Calculated properties

At the transition-state theory on rev-vdW-DF2//r²SCAN+rVV10 level, the reaction O-[C3H9Si]* + InMe3 → O-InMe2* + [C3H9Si]Me (InMe3 = trimethylindium) at a full inhibitor layer of (dimethylamino)trimethylsilane (bound by SiMe3(NMe2) + H* → SiC3H9* + C2H7N; 2.5 per nm²) on amorphous HfO2 surface bearing 6.7 OH groups per nm² (A = 1.19 nm², P = 10 Pa) (remark: not checked against measurements; from a constrained structure, not a true saddle; one patch of a glass that a learned potential made; with estimated vibrations) shows a log10(net TOF / s⁻¹) at 150 °C, without competing reactions of -19.2, a log10(net TOF / s⁻¹) at 250 °C, without competing reactions of -16.3 and a log10(net TOF / s⁻¹) at 350 °C, without competing reactions of -14.2.